Calculated properties

ReMo2S4SeTe in Cm, #8 was studied in vdW-DF (remark: doubtful: it includes the strain energy of another functional's geometry), where its ΔE_mix vs. Cm Mo3S4SeTe and Cm Re3S4SeTe equals 23.62 meV per atom.
Within r2SCAN+D3(BJ), Re2MoS4SeTe in Cm, #8 is found to have a ΔE_mix vs. Cm Mo3S4SeTe and Cm Re3S4SeTe of -33.40 meV per atom.